At the DFT (r2SCAN) level, WFe4Ru (F-43m) shows an absorption cross section per unit volume of a small sphere in water from 400 to 700 nm of 10 μm²/μm³ and an absorption cross section per unit volume of a small sphere in water from 700 to 1350 nm of 3.4 μm²/μm³.

According to DFT (r2SCAN), BaMn2Sn2 (I4/mmm) has an absorption cross section per unit volume of a small sphere in water from 400 to 700 nm of 13 μm²/μm³ and an absorption cross section per unit volume of a small sphere in water from 700 to 1350 nm of 3.1 μm²/μm³.